{"formula": "Sr2Ir2GaSi", "sg": "P4mm", "case": "neutral Ir monovacancy, relative to the pure elements, supercell of 24 atoms", "xc": "DFT-LDA", "formation energy E_f [eV]": 1.9}
{"formula": "YPdAs2", "sg": "C2/m", "case": "neutral H interstitial defect, relative to the pure elements, supercell of 32 atoms", "xc": "HSE", "remark": "doubtful: it includes the strain energy of another functional's geometry", "formation energy E_f [eV]": 0.2}
{"formula": "Cd2SeTe", "sg": "Pmm2", "case": "neutral Cd monovacancy (site 1 of 6), relative to the pure elements, supercell of 24 atoms", "xc": "MACE-MPA-0 (machine-learned potential)", "formation energy E_f [eV]": 2.4}
{"formula": "Y4Si3", "sg": "I-43d", "case": "neutral O interstitial, 28-atom cell, Si-rich", "xc": "HSE", "remark": "doubtful: it includes the strain energy of another functional's geometry", "formation energy E_f [eV]": -3.6}
{"formula": "TaSn3S7Se", "sg": "P3m1", "case": "neutral Se-on-Sn antisite (site 3 of 3), 36-atom cell, from the pure elements", "xc": "PET-OMAD-S (machine-learned potential)", "remark": "doubtful: it includes the strain energy of another functional's geometry", "formation energy E_f [eV]": 1.9}
{"formula": "La2YIn3Te6", "sg": "C2/m", "case": "neutral Te self-interstitial, relative to the pure elements, supercell of 36 atoms", "xc": "HSE", "remark": "doubtful: it includes the strain energy of another functional's geometry", "formation energy E_f [eV]": 1.2}
{"formula": "Mg3La4Co2", "sg": "P2/m", "case": "neutral La monovacancy (15-fold site), relative to the pure elements, supercell of 36 atoms", "xc": "r2SCAN+SOC", "remark": "doubtful: it includes the strain energy of another functional's geometry", "formation energy E_f [eV]": 2.4}
{"formula": "Ge2Si5C5Sn2", "sg": "R3m", "case": "neutral Ge monovacancy (site 1 of 2), relative to the pure elements, supercell of 42 atoms", "xc": "HSE", "remark": "doubtful: it includes the strain energy of another functional's geometry", "formation energy E_f [eV]": -0.1}
{"formula": "Cd5S2Se3", "sg": "Cm", "case": "neutral Se monovacancy (site 2 of 3), relative to the pure elements, supercell of 30 atoms", "xc": "GGA-PBEsol", "formation energy E_f [eV]": 2.6}
{"formula": "ScPd14Zn", "sg": "P4/mmm", "case": "neutral Pd vacancy (site 5 of 5), 32-atom cell, from the pure elements", "xc": "HSE", "remark": "doubtful: it includes the strain energy of another functional's geometry", "formation energy E_f [eV]": 1.3}
{"formula": "TiV2Co9", "sg": "P4/mmm", "case": "neutral Co monovacancy (site 1 of 4), relative to the pure elements, supercell of 48 atoms", "xc": "SevenNet-0 (machine-learned potential)", "formation energy E_f [eV]": 1.3}
{"formula": "Ti4GaSiC2", "sg": "P-6m2", "case": "neutral Ga-on-Ti antisite (site 2 of 2), 32-atom cell, from the pure elements", "xc": "r²SCAN", "formation energy E_f [eV]": 3.2}
{"formula": "Mg2Pb5S4Se3", "sg": "R3m", "case": "neutral S vacancy (site 3 of 4), 42-atom cell, from the pure elements", "xc": "r²SCAN", "formation energy E_f [eV]": 2.3}
{"formula": "Pt2Cu3Zn3", "sg": "Pmmm", "case": "neutral Zn monovacancy (site 1 of 3), relative to the pure elements, supercell of 32 atoms", "xc": "SOGGA11", "remark": "doubtful: it includes the strain energy of another functional's geometry", "formation energy E_f [eV]": 1.1}
{"formula": "In4NAs3", "sg": "P21", "case": "neutral In monovacancy (site 2 of 4), relative to the pure elements, supercell of 32 atoms", "xc": "HSE", "remark": "doubtful: it includes the strain energy of another functional's geometry", "formation energy E_f [eV]": 2.0}
{"formula": "SrRuGe3", "sg": "P63/mmc", "case": "neutral Sr monovacancy, relative to the pure elements, supercell of 30 atoms", "xc": "optB88-vdW", "remark": "doubtful: it includes the strain energy of another functional's geometry", "formation energy E_f [eV]": 2.3}
{"formula": "Nb7Rh", "sg": "R-3m", "case": "neutral Nb monovacancy (site 3 of 3), 32-atom supercell, Rh-rich conditions", "xc": "r²SCAN", "formation energy E_f [eV]": 3.2}
{"formula": "LaInO", "sg": "P4/nmm", "case": "neutral In-on-La antisite, relative to the pure elements, supercell of 24 atoms", "xc": "HSE", "remark": "doubtful: it includes the strain energy of another functional's geometry", "formation energy E_f [eV]": 4.5}
{"formula": "ScHf5N5", "sg": "P-1", "case": "neutral N self-interstitial, relative to the pure elements, supercell of 33 atoms", "xc": "GGA-PBEsol", "formation energy E_f [eV]": -3.7}
{"formula": "Ga2NAs", "sg": "Pm", "case": "neutral As monovacancy (site 3 of 3), relative to the pure elements, supercell of 24 atoms", "xc": "GGA-PBEsol", "formation energy E_f [eV]": 1.4}
{"formula": "Sc4Pd2Al", "sg": "R-3m", "case": "neutral Pd monovacancy, relative to the pure elements, supercell of 28 atoms", "xc": "r²SCAN", "formation energy E_f [eV]": 2.8}
{"formula": "scheelite-type ScVO4", "case": "neutral Sc monovacancy, relative to the pure elements, supercell of 24 atoms", "xc": "GGA-PBEsol", "formation energy E_f [eV]": 13.7}
{"formula": "InGaAlN3", "sg": "P63mc", "case": "neutral N monovacancy (next to 1 Ga and 3 In), relative to the pure elements, supercell of 48 atoms", "xc": "r²SCAN", "formation energy E_f [eV]": 1.7}
{"formula": "La2Rh4GaSn3", "sg": "P-4m2", "case": "neutral Ga-on-La antisite, 30-atom cell, from the pure elements", "xc": "r²SCAN", "formation energy E_f [eV]": 2.7}